Computed values

Nb3InO9 (space group P21, no. 4) / HSE06 hybrid DFT / V/N 12 Å^3/atom
Ba2SiSe4 (space group P21/m) / HSE06 hybrid DFT / computed bandgap energy 3.2 eV
PtSrSi3 (space group I4mm, no. 107) / r2SCAN meta-GGA / magnetic moment per atom 0.0 μB/atom
V6MnGe (space group Pm-3) / r2SCAN meta-GGA / lowest antisite pair formation energy -0.21 eV